Calculated properties

Task: estimate the DFT-r2SCAN result for the (101) surface plane of delta-dinickel silicide (without spin polarization).
Answer: surface energy 2.0 J/m²